Computed values

Compound & Method & Remark & Result \\
\hline
one Br atom on free-standing graphene with a four-atom hole (one C and its three neighbours) whose 6 rim atoms each carry one H & r2SCAN+rVV10 & r2SCAN+rVV10 missed the one such barrier measured & transition-state energy for permeation relative to the free atom 0.84 eV; energy relative to ½ Br$_2$ at the transition state for passing through 1.99 eV; E$_{TS}$ for crossing the sheet vs an adatom on the pristine sheet 1.58 eV \\
one S atom on free-standing monolayer 1H-MoS2 with two S vacancies, one in each face and as close as they can be & HSE06-D3(BJ) on r2SCAN+rVV10 geometries & r2SCAN+rVV10 missed the one such barrier measured; bonds of the sheet break open; changing places with one of the sheet's atoms may be far easier; partly strain, at r2SCAN+rVV10's lattice constant & transition-state energy for permeation relative to the free atom -4.03 eV; E$_{TS}$ for crossing the sheet vs an adatom on the pristine sheet -1.94 eV \\
one Sc atom on free-standing monolayer 1T-TiS2 with two S vacancies, one in each face and as close as they can be & rev-vdW-DF2 on r2SCAN+rVV10 geometries & the same calculation in r2SCAN+rVV10 missed its lab check; the empty opening is metastable & transition-state energy for penetration relative to the free atom -4.44 eV; ΔE$_{TS}$ for passing through the sheet (ref. adatom on pristine sheet) 1.67 eV \\